Simulation summary

Task: estimate the DFT (PBEsol) result for SnZnTe2 in R-3m.
Answer: density of states N(E) averaged over approximately EF ± 0.2 eV 0.323 states/eV per atom and mean Fermi velocity ⟨vF⟩ 7.919 10⁵ m/s